First-principles data

Task: estimate the optB86b-vdW on r2SCAN geometries result for Ca dissolved in trigonal diniobium nitride (P-31m) (chemical potentials bounded by the elemental phases or spontaneous vacancy formation, competing compounds not considered) (remark: the same calculation in r2SCAN missed its lab check).
Answer: Nb-rich equilibrium activation enthalpy of diffusion via V_Nb, with its most stable site as the zero of energy 6.24 eV and equilibrium activation energy Q for diffusion via Nb vacancies in the N-rich limit, measured from its lowest-energy site 4.66 eV

Q: What does DFT-r2SCAN give for Ir dissolved in hexagonal niobium disilicide (P6222) (chemical potentials bounded by the elemental phases or spontaneous vacancy formation, competing compounds not considered) (remark: this method missed its lab check; this route is in doubt)?
A: The Nb-rich equilibrium activation enthalpy of diffusion via V_Nb, with its most stable site as the zero of energy is 9.27 eV and the equilibrium activation energy Q for diffusion via Nb vacancies in the Si-rich limit, measured from its lowest-energy site is 6.92 eV.

Task: estimate the PBEsol on r2SCAN geometries result for Cd dissolved in tetragonal Nb4N3 (I4/mmm) (chemical potentials bounded by the elemental phases or spontaneous vacancy formation, competing compounds not considered) (remark: the same calculation in r2SCAN missed its lab check).
Answer: Nb-rich equilibrium activation enthalpy of diffusion via V_Nb, with its most stable site as the zero of energy 5.46 eV and equilibrium activation energy Q for diffusion via Nb vacancies in the N-rich limit, measured from its lowest-energy site 3.42 eV

Q: What does optB86b-vdW on r2SCAN geometries give for Ca dissolved in cubic niobium carbide (Fm-3m) (chemical potentials bounded by the elemental phases or spontaneous vacancy formation, competing compounds not considered) (remark: the same calculation in r2SCAN missed its lab check; this route is in doubt)?
A: The Nb-rich equilibrium activation enthalpy of diffusion via V_Nb, with its most stable site as the zero of energy is 8.69 eV and the equilibrium activation energy Q for diffusion via Nb vacancies in the C-rich limit, measured from its lowest-energy site is 8.56 eV.